Computed values

DFT (r2SCAN) predicts that YZnPO [R-3m] has a lowest optical-branch frequency at the BZ center (negative for an imaginary mode) of 85.89 cm⁻¹, a lattice thermal conductivity at room temperature, averaged over x, y and z of 8.511 W/(m·K), an in-plane (⊥ c) lattice thermal conductivity at room temperature of 9.698 W/(m·K), a lattice thermal conductivity κ_L along c at room temperature of 6.138 W/(m·K) and a mean κ_lat of the monoisotopic crystal at room temperature of 8.700 W/(m·K). hybrid DFT (HSE06) predicts that SrMg2InSn [I4mm] has a lowest optical-branch frequency at the BZ center (negative for an imaginary mode) of 72.46 cm⁻¹. DFT-LDA gives Zr2Pt2Se7Te [P3m1] (under uniaxial strain of +1% in the [1-100] direction) a mean density of states in a window of roughly ±0.4 eV centred on E_F of 0.281 states/eV per atom. DFT (r2SCAN) predicts that AgAuPbO2 [C2/c] has an average ε_∞ of 7.270 and a direction-averaged n(0) of 2.696. DFT (r2SCAN) predicts that Ti2Au2C [R-3m] has an electrical resistivity at 300 K of 54.6 μΩ cm. MACE-MPA-0 (machine-learned potential) predicts that wurtzite zinc telluride [P63mc] (shear strain of +1.2% between the [11-20] and [0001] directions) has a strain energy per atom of 0.239 meV/atom and a shear stress component of 0.213 GPa. PET-OMat-S (machine-learned potential) gives Al3AsSb2 [P63mc] a ΔE_f of -0.22 eV/atom. DD-PBE0 gives Mg3Hf2TiIr3Al3 [Imm2] a calculated energy gap of 1.30 eV. r2SCAN+D3(BJ) predicts that Ta5Nb3Se4 [I4mm] has a mean atomic volume of 18.7 Å^3/atom. DFT (r2SCAN) predicts that GaAlNP [P3m1] (at 1.5 GPa) has a unit-cell parameter a of 3.498 Å, a cell length c of 5.775 Å, a crystal density of 3.844 g/cc, a mean nearest-neighbor separation of 2.026 Å, a shortest bond length from N to its first coordination sphere of 1.876 Å and a maximum distance from N to its first-shell neighbors of 2.101 Å. PET-MAD-S 1.6 (machine-learned potential) gives In3Al2P2Sb3 [R3m] a ΔE_f of -0.26 eV/atom. PBEsol+D3(BJ) predicts that InGa3P3Sb [P3m1] (under an applied pressure of 3 GPa) has a mean atomic volume of 22.2 Å^3/atom. DFT (PBEsol) predicts that CeRuAsO [P4/nmm] has a net magnetization of 0.16 Bohr magnetons per atom. DFT (PBEsol) gives La3O4Br [P4/mmm] a mean atomic volume of 19.4 Å^3/atom. DFT (PBEsol) predicts that TlS3Cl [R3m] has a mean atomic volume of 27.5 Å^3/atom. DFT-LDA gives gamma-CuI [F-43m] (at 0.5 GPa) a calculated energy gap of 1.29 eV. In the lab, CuI (sphalerite, F-43m) at ambient pressure shows a band gap of 3.06 eV (298 K). DFT-LDA gives Sc2N [P-3m1] (fixed Sc2O cell) a mean density of states in a window of roughly ±0.2 eV centred on E_F of 0.972 states/eV per atom and an average v_F of 2.387 10⁵ m/s. DD-RSH-CAM gives AlBN2 [Pmn21] (under an applied pressure of 16 GPa) a calculated energy gap of 6.52 eV. hybrid DFT (HSE06) predicts that ZrTaSi2 [P21/m] has a lowest optical-branch frequency at the BZ center (negative for an imaginary mode) of 100.4 cm⁻¹. DFT (r2SCAN) gives half-Heusler ZrPtSn (under uniaxial strain of +1.5% in the [001] direction) a crystal density of 10.30 g/cc, a mean nearest-neighbor separation of 2.768 Å, a shortest bond length from Zr to its first coordination sphere of 2.768 Å, a maximum distance from Zr to its first-shell neighbors of 2.768 Å and a mean ε_trans of -0.469 %. PET-OMAD-S (machine-learned potential) gives In3GaAl2N6 [P3m1] (biaxially strained by +2.4% in the (0001) plane) a mean atomic volume of 13.5 Å^3/atom. DFT-LDA predicts that CaMg3Sb2N6 [P1] has a CBM effective mass of 0.22 m_0. DFT (r2SCAN) gives Hf2CuNi [Amm2] a ΔE_f of -0.30 eV/atom. DFT (r2SCAN) gives Rh10SnPb [C2/m] (+2% uniaxial strain along [100]) (remark: without LO-TO splitting) a top zone-centre optical mode of 219 cm⁻¹.